Computed values

Formula, Space group, Theory, "Sommerfeld coefficient γ (r2SCAN, SOC-corrected where applicable) [mJ/(mol K²)]"
CaPd4P2, P42/mnm, r2SCAN with the coupling to phonons, 12.88